{"formula": "C₁₀H₁₀CuN₂O₄", "sg": "P1̄", "xc": "r²SCAN+rVV10 shifted to the HSE06 gap", "onset of direct absorption at 10 per μm [eV]": 4.99}
{"formula": "Ni-Ir-Zn compound Ni₂IrZn₈", "sg": "C2/m", "xc": "r²SCAN", "quadrupole coupling size (Ir) [MHz]": 208, "highest NQR line (Ir) [MHz]": 104}
{"formula": "vertical TeO₂/BiOI heterostructure of monolayers", "xc": "HSE06 with a spin-orbit shift", "calculated lower sheet's gap [eV]": 1.938, "calculated upper sheet's gap [eV]": 3.665}
{"formula": "amorphous FeMoB (atomic ratio Fe:Mo:B = 70:12:18)", "xc": "r²SCAN", "remark": "a learned potential made the glass; the density missed its lab check", "mean coordination by solid-angle shells": 12.355, "mean bond length by solid-angle shells [Å]": 2.521}
{"formula": "Zr-Au-Al compound Zr₂AuAl", "sg": "Pmmm", "case": "197Au nuclear gamma resonance (NGR) spectrum", "xc": "r²SCAN", "quadrupole splitting (Au) [mm/s]": -2.30, "field gradient Vzz (Au) [×10²¹ V/m²]": -19.0, "field gradient's asymmetry (Au)": 0.95}
{"formula": "Ba-Pt-Zn compound Ba₄Pt₂Zn₃", "sg": "C2/m", "xc": "r²SCAN", "resistivity times mean free path along worst axis [×10⁻¹⁶ Ω m²]": 67.5}
{"formula": "La2Mg4CoPd", "sg": "Amm2", "xc": "r²SCAN", "spin wave stiffness [meV Å²]": 709, "exchange stiffness [pJ/m]": 1.9}
{"formula": "monoclinic perovskite LaVO₃", "xc": "r²SCAN+U", "bulk modulus [GPa]": 177}
{"formula": "Sc8PtCu2", "sg": "C2/m", "xc": "r²SCAN", "field gradient Vzz (Pt) [×10²¹ V/m²]": -7.88, "field gradient's asymmetry (Pt)": 0.55}
{"formula": "orthorhombic Y₃TaO₇(110) on top of rhombohedral GeSb₂Te₄(0001)", "xc": "r²SCAN+rVV10 with HSE06 band edges", "remark": "this method missed its lab check", "conduction offset (film less substrate) [eV]": 1.88}
{"formula": "PdAuSn4", "sg": "P21/c", "case": "197Au Mössbauer spectrum", "xc": "r²SCAN", "quadrupole splitting (Au) [mm/s]": 1.98, "field gradient Vzz (Au) [×10²¹ V/m²]": 17.9, "field gradient's asymmetry (Au)": 0.50}
{"formula": "amorphous Si₂N₂O", "case": "Ba_Si, site-to-site average", "xc": "HSE06", "remark": "this method failed its lab check in oxides; a learned potential made the glass; the carrier often lies away from the defect", "transition level above valence band (0/-2) [eV]": 1.60, "transition level below conduction band (0/-2) [eV]": 3.09}
{"formula": "Sr₂Mg₂As₃ (strontium magnesium arsenide)", "sg": "C2/m", "case": "n-type conduction", "xc": "r²SCAN with spin–orbit coupling", "remark": "The undoped crystal's own electrons and holes change the coefficient by 10 μV/K or more up to 10¹⁸ per cm³ at 600 K and up to 10¹⁹ at 900 K, and the second set's often at heavier doping and lower temperature too. Those values hang on the gap, and on giving electrons and holes the same relaxation time. r2SCAN usually makes a gap too narrow. HSE06 gives these bands a gap of 1.00 eV", "Seebeck coefficient at 600 K (doping 1e+21 per cm³) [μV/K]": -24}
{"formula": "4H-SnS₂", "case": "Nb_Sn", "xc": "r²SCAN+rVV10 with HSE06 band edges", "unpaired electrons (charge -1)": 2}
{"formula": "Fe-Pt-Cu compound FePt₁₂Cu₃", "sg": "P4/mmm", "xc": "r²SCAN with spin–orbit coupling", "orbital moments (spins along c, Fe) [μB]": 0.060, "orbital moments (spins along a, Fe) [μB]": 0.054}
{"formula": "SnNb2O6", "sg": "C2/c", "case": "electrons", "xc": "r²SCAN with spin–orbit coupling", "highest power factor over relaxation time (900 K) [×10¹⁰ W/(m K² s)]": 27}